## K2SCl4Br2 in I4/m, (101) slab, 22.7 Å thick film
HSEsol results
conduction band minimum below the vacuum level: 4.08 eV

## ZrBrCl, two-dimensional structure
HISS results
conduction band minimum below the vacuum level: 3.76 eV